Calculated properties

Compound	Space group	Case	Theory	Remark	Density of states within about 0.2 eV of the Fermi energy [states/eV per atom]
Sc6PAs5	C2/m	(010) surface, 5.7 Å slab	SG4	-	0.514
Pd3Se2	Cmcm	(100) surface, 5.4 Å slab	DFT (PBEsol)	doubtful	0.463
Sc2MoSi2	P4/mbm	(100) surface, 10.0 Å film	r2SCAN+SOC	-	0.694
Y3CBi	P4/mbm	-	DFT (PBEsol)	-	0.617
SnAs	-	(100) film, about 8 Å thick	hybrid DFT (HSE06)	-	0.283
Ni3Ta	P6_3/mmc	(10-10) surface, 8.8 Å slab	DFT (PBEsol)	-	0.485
Sn2Se3	R-3c	(0001) surface, 9.7 Å slab	DFT (r2SCAN)	-	0.642
MoNb2Ti	Fm-3m	(110) surface, 4.5 Å slab	DFT (r2SCAN)	-	1.334